Computed values

DD-r2SCAN predicts that a Tc substitutional on Zr (Tc_Zr) in m-zirconium(IV) oxide (spin magnetic moments of 1 and 2 μB in charge states -2 and -3, respectively) (remark: the spin is unsure; a lower electronic state was found; one charge is never the lowest (negative U); one vibration describes it poorly; the host also self-traps holes; such values missed their lab check) has an emission FWHM at 0 K for hole capture in charge state -3 of 0.42 eV.

PBEsol ΔSCF on HSE06 geometries predicts that a Si atom (bonded to 4 N at 1.68 to 1.89 Å; 3.3 Å from the defect's centre; 5.0 Å into the amorphous Si3N4 from the interface at the N face (000-1) of Al0.25Ga0.75N) at an N vacancy (charge +3; 3.7 Å into the amorphous Si3N4 from the interface at the N face (000-1) of Al0.25Ga0.75N) in a stack of polar-oriented Al0.25Ga0.75N with Si3N4 overlayers (remark: atoms' shifts narrowly missed their lab check; one small model of the interface; includes a wider rearrangement of the stack; atoms move off their sites; a bond of the stack has broken; the frozen core made Si's shifts 12% too large in test molecules) has a core-level shift (CLS) of Si 2p from its mean binding energy inside the pristine (defect-free) amorphous Si3N4 of 1.63 eV, a ΔE_init(Si 2p) relative to the mean binding energy inside defect-free a-Si3N4 of 1.67 eV and a final-state contribution to the Si 2p core-level shift relative to the mean line inside defect-free amorphous Si3N4 of -0.04 eV.

r2SCAN predicts that a Si dangling bond with three Si back-bonds in the near-interface region of Si(001) covered by Al2O3 (0.5 Å into the Si from interface 2, the lower (001) face of Si against Al2O3, total charge 0, reaction: Si-H + H′2 → Si-H′ + HH′) (remark: one path at one site in one model; the same calculation in HSE06 missed its lab check) has a forward reaction barrier of 2.57 eV, an activation energy for the reverse reaction, Ea,r of 2.47 eV and an EFS − EIS of 0.10 eV.

PBEsol predicts that the band of the symmetric N-C stretch of CH3 bonded to N (the higher in wavenumber of 2 such; 3 modes per cell) at the reacting site after the step Hf(NMe2)4 → Hf(NMe2)3* + NMe2* on bare Ge(100), with buckled dimers (p(2×2)) (1.3 nm² cell) (remark: another conformer than in r2SCAN+rVV10; the product may have lower forms) has a bond length averaged over the stretching bonds of 1.444 Å.

r2SCAN gives a free-standing 5 nm thick (111) film of Au (space group Fm-3m) (21 atomic layers) a Fermi-level DOS per atom of 0.274 states/(eV atom).

ωB97M-V//r2SCAN+rVV10 gives the reaction Zr(C2H5)3* + F* → Zr vacancy + ZrF(C2H5)3(g) at a top Zr atom (originally bonded to 6 F) on amorphous ZrF4 (1.39 nm² cell) (remark: not checked against measurements; one site of one small amorphous model) an etch product desorption energy of 2.75 eV.

r2SCAN predicts that In on V's site in V2AlC (space group P63/mmc) (remark: not checked against measurements) has a defect formation energy of dissolved In, chemical potentials fixed by bulk In and bulk V of 3.97 eV.

PBEsol on r2SCAN geometries predicts that vacancy-assisted Ge migration in RhSi (rhodium monosilicide) (space group Pnma, orthorhombic) (Si-substitutional, in a pair with V_Si, axes chosen so that c > a > b) (remark: the same calculation in r2SCAN missed its lab check) has an extrinsic diffusion activation energy (fixed vacancy concentration) of 0.95 eV.

ωB97X-D3(BJ) gives the activated complex in the gas-phase protolytic reaction between WF3I3 and HI that yields WF2I4 and HF (on the singlet surface) a magnitude of the imaginary vibrational frequency of 699 cm⁻¹ and a net Hirshfeld charge on the first reactant moiety of 0.03 e.

HSE06 on r2SCAN geometries gives a Zn atom (bonded to 4 O; 2.96 Å from the defect) at interstitial H (charge -1; as a hydroxyl; nearest metals Zn at 2.5 Å, Zn at 2.6 Å, Zn at 3.0 Å, Ga at 3.0 Å and Zn at 3.2 Å) in amorphous Ga-Zn mixed oxide with a molar Ga-to-Zn ratio of 1:1 (remark: such values missed their lab check; a learned potential made the glass; metals trap two of the electrons) a ⁶⁷Zn quadrupolar coupling constant C_Q of 11.8 MHz.

LAK on r2SCAN geometries predicts that a Zn atom (with a share of the trapped electrons; neighbours O at 1.90, 2.03 and 2.15 Å; nearest metal Ga at 2.41 Å; 1.73 Å from the defect) at an O vacancy (charge 0; the missing O was bonded to 2 In, 1 Ga and 1 Zn; nearest metals Zn at 1.7 Å, Ga at 2.0 Å, In at 2.4 Å, In at 2.6 Å and Ga at 3.2 Å) in amorphous indium gallium zinc oxide with an atomic ratio of In:Ga:Zn = 4:1:1 (remark: such values missed their lab check; a learned potential made the glass) has a ⁶⁷Zn quadrupolar coupling constant C_Q of 28.0 MHz and an electric-field-gradient (EFG) asymmetry η of 0.46.

transition-state theory with Eckart tunneling on PBE0-D3(BJ)//ωB97X-D3(BJ) gives the gas-phase protolysis Pt(CH3)3Cp + HBr → Pt(CH3)2CpBr + CH4 (remark: the same calculation in ωB97M-V missed its lab check on rates) a log10 of the bimolecular rate constant in cm³/(molecule·s) at 100 °C (high-pressure limit) of -27.5, a log10 of the bimolecular rate constant in cm³/(molecule·s) at 200 °C (high-pressure limit) of -24.6, a log10 of the bimolecular rate constant in cm³/(molecule·s) at 300 °C (high-pressure limit) of -22.7 and a log10 of the bimolecular rate constant in cm³/(molecule·s) at 400 °C (high-pressure limit) of -21.3.

harmonic transition-state theory on RPBE//rev-vdW-DF2 predicts that the reaction Ru(chd)(CO)3* → Ru(chd)(CO)2* + CO* on Ru(10-15) precovered with 11.8 H per nm² (1.69 nm² cell, chd: 1,3-cyclohexadiene) (remark: no saddle, as the path falls straight to the products; may be too fast, as any rise to the separated fragments isn't counted) has a log10 of the reactive sticking coefficient at 300 °C, neglecting site blocking by the layer of -14.0.

r2SCAN molecular dynamics predicts that the recoil ejection of HfCl2 from the surface of chlorine-modified monoclinic HfO2(-111) (formerly bare, O substituted by 2 Cl, 5.3 per nm²) (19.99 eV recoil along the outward surface normal applied to HfCl2 as a unit, bridging ligands included, 4 Hf-O and 2 Cl-Hf surface bonds, Hf 5.73 Å beneath the topmost atom, 1.31 nm² supercell, T = 0 K, single MD trajectory, fragment taken as the kicked atoms with any ligands carried along, less any that detached) (remark: may be off, as the trajectory didn't conserve energy well) has an E_kin,n of the outgoing fragment at 14.58 fs of 17.34 eV, an E_kin,n of the outgoing fragment at 29.61 fs of 13.67 eV, an E_kin,n of the outgoing fragment at 45.84 fs of 10.85 eV, an E_kin,n of the outgoing fragment at 63.32 fs of 8.98 eV, an E_kin,n of the outgoing fragment at 81.05 fs of 7.32 eV and an E_kin,n of the outgoing fragment at 105.89 fs of 4.76 eV.

HSE06 predicts that interstitial O near the interface of amorphous La2O3 on amorphous SiO2 (3.3 Å into the amorphous La2O3 from interface 1, bonded to 3 La + 1 O at charge 0, bonded to 4 La at charge -2) (remark: one site in one model; a metastable level; the defect moves or rebonds away from this site; this method missed its lab check; includes rebonding) has a ΔQ between the relaxed geometries of charge states 0 and -1 of 21.1 amu^½ Å.

PBEsol (partly with r2SCAN force constants) + T-matrix and Boltzmann transport predicts that B in an interstitial position (B_i) in diamond cubic elemental silicon (1×10²⁰ cm⁻³ of defects in the -1 charge state, neglecting phonon-carrier scattering) (remark: the same calculation in r2SCAN missed its lab check on dopants that give free carriers; rough, as its electronic state depends on the k-points; sensitive to a small gap between the defect's levels) has a κL at 200 K of 81.3 W/(m·K), a κL at 400 K of 45.8 W/(m·K) and a κL at 600 K of 32.8 W/(m·K).